Calculated properties

[LAK ΔSCF on r2SCAN geometries] amorphous Ga-Zn oxide (Ga:Zn = 1:2), O atom (of a hydroxyl; neighbours Zn at 1.97 Å (which has 4 O), Zn at 2.01 Å (5 O), Zn at 2.05 Å (4 O); H at 0.980 Å; 0.98 Å from the defect) at interstitial H (charge +1; as a hydroxyl; nearest metals Zn at 2.3 Å, Zn at 2.4 Å, Ga at 2.5 Å, Zn at 2.5 Å and Zn at 2.6 Å) (remark: a learned potential made the glass; without the cell's charged background, about 0.2 eV higher per unit of positive charge): O 1s BE shift vs. mean O BE of the defect-free film = 1.87 eV
[optB88-vdW//rev-vdW-DF2] dissociation of adsorbed BCl3 into adsorbed BCl2 and Cl on Rh(111) (remark: the same calculation in rev-vdW-DF2 missed its lab check): activation energy from the adsorbed reactant = 0.08 eV, TS energy vs. gas-phase reactant = -1.33 eV